Calculated properties

Crystal & Symmetry & System & Functional & Remark & Result \\
\hline
TaCl₂ + I channel of gas-phase TaCl₂I dissociation & - & - & r²SCAN-D4//ωB97X-D3(BJ) & not checked against measurements; a ground state's spin is unsure & bond strength (BDE, 0 K) 3.38 eV \\
the Σ27 (552)[1-10] symmetric tilt grain boundary in CsCl-type NiAl & - & - & PBEsol + Landauer transport & the same calculation in r2SCAN missed its lab check on pure metals' clean boundaries & areal resistance 0.970 fΩ m²; average electron reflection coefficient 50.6 %; area-normalized Landauer conductance 0.5222 ×10¹⁵ S/m² \\
alpha-quartz SiO2 & P3221 & Pd migration by the interstitial mechanism, path: the lowest for long-range travel along one line, charge +1 & r2SCAN & a rival form or path lies close; the supercell may bias an open shell's anisotropy; not checked against measurements & strain derivative of the migration barrier for biaxial strain in the (001) plane (tensile positive) -27 meV/%; lowest (signed) strain coefficient of the migration energy among orientations, under uniaxial tension along [100] -36 meV/%; maximum strain derivative of the migration barrier over orientations, uniaxial stress along [100] (tensile strain positive) 11 meV/% \\
the transition state in the aqueous cleavage of the Si-H bond of SiH2(GeH3)-H (a cluster model of SiGe) by water & - & 3 further explicit waters, in pure water, direct path with no adduct; at this point: Si-O forms, Si-H breaks and 4 H transfers & B3LYP-D4/C-PCM & - & silicon–hydrogen separation along the bond to the leaving group 1.656 Å; absolute value of the imaginary frequency 402 1/cm; length of the partially formed Si-O bond 1.816 Å; ∠(incoming group···central atom–leaving group) 173 ° \\